{"formula": "BaHAt", "sg": "P-6m2", "xc": "HSE06", "calculated band gap [eV]": 3.68}
{"formula": "PdPt3", "sg": "P63/mmc, #194", "xc": "r2SCAN", "calculated band gap [eV]": 0.00}
{"formula": "Cu3Cd4Ga", "sg": "I4/mcm, #140", "xc": "r2SCAN", "calculated band gap [eV]": 0.00}
{"formula": "RbTa(PO4)2", "sg": "R-3, #148", "xc": "r2SCAN", "calculated band gap [eV]": 4.27}
{"formula": "KNa7Be4I16", "sg": "Pm", "xc": "r²SCAN+rVV10", "calculated band gap [eV]": 4.64}
{"formula": "Si4CH3Cl", "sg": "P3, #143", "xc": "HSE06+D3", "calculated band gap [eV]": 1.76}
{"formula": "Ag2MgF4", "sg": "I4/mmm, #139", "xc": "DD-r²SCANH with spin-orbit coupling", "calculated band gap [eV]": 5.55}
{"formula": "Ac2ZnO4", "sg": "I4/mmm, #139", "xc": "HSE06", "calculated band gap [eV]": 2.39}
{"formula": "rutile germanium oxide", "sg": "P42/mnm, #136", "xc": "r2SCAN", "calculated band gap [eV]": 2.52, "lab value": "band gap 4.68 eV (rutile)"}
{"formula": "Pb2InBr5", "sg": "I4/mcm", "xc": "HSE06+D3", "calculated band gap [eV]": 3.43}
{"formula": "Ca2H2Te3", "sg": "C2/m", "case": "no spin", "xc": "r²SCAN+rVV10", "calculated band gap [eV]": 1.57}
{"formula": "YPS", "sg": "P21/m, #11", "xc": "HSE06", "calculated band gap [eV]": 0.00}
{"formula": "Cs2CrSnCl6", "sg": "I4/mmm, #139", "xc": "r²SCAN+rVV10", "calculated band gap [eV]": 0.00}
{"formula": "In2GaAsTe3", "sg": "Pmm2, #25", "xc": "HSE06", "calculated band gap [eV]": 0.36}
{"formula": "Ti2WGe2", "sg": "Immm", "xc": "r2SCAN", "calculated band gap [eV]": 0.00}
{"formula": "Nb5Mo4Pd", "sg": "P4/mmm, #123", "xc": "rev-vdW-DF2", "calculated band gap [eV]": 0.00}
{"formula": "CsTl(NO3)2", "sg": "Pmm2, #25", "xc": "HSE06", "calculated band gap [eV]": 4.84}
{"formula": "NaInBr3", "sg": "R-3, #148", "xc": "optB86b-vdW", "calculated band gap [eV]": 1.86}
{"formula": "Tl2PtBr4", "sg": "I4/m, #87", "xc": "HSE06", "calculated band gap [eV]": 2.16}
{"formula": "NaCuTe2", "sg": "I-4m2", "xc": "HSE06", "calculated band gap [eV]": 0.00}
{"formula": "Li5Ir2AlSi2", "sg": "R-3m, #166", "xc": "r2SCAN", "calculated band gap [eV]": 0.00}
{"formula": "Cs2NiI4", "sg": "P4/mmm, #123", "xc": "HSE06", "calculated band gap [eV]": 2.00}
{"formula": "BiTeO3F", "sg": "P21, #4", "xc": "G0W0 with spin-orbit coupling", "calculated band gap [eV]": 4.46}
{"formula": "CsRbHfO3", "sg": "Cmcm, #63", "xc": "r²SCAN+rVV10", "calculated band gap [eV]": 4.03}